Task: estimate the TASK result for the Sb_Se defect in trigonal zirconium(IV) selenide (P-3m1, #164) (+0.75% (0001) epitaxial strain, dopant fraction 1/18) (remark: doubtful).
Answer: total spin moment per cell 0.207 μB and largest local spin magnetic moment μ_spin 0.051 μB

Task: estimate the DFT (PBEsol) result for orthorhombic titanium molybdenum cobalt silicide (TiMo2Co2Si3) (Cmcm, #63) (remark: doubtful: it includes the strain energy of another functional's geometry).
Answer: E_f -0.63 eV per atom